Calculated properties

Compound	Space group	Functional	Remark	Total energy with respect to the P3121 structure [meV atom⁻¹]
titanium oxide (TiO2)	No. 227	GFN1-xTB (tight binding)	-	9.80
AlPO4	I-4	DFT (PBEsol)	doubtful: it includes the strain energy of another functional's geometry	-3.11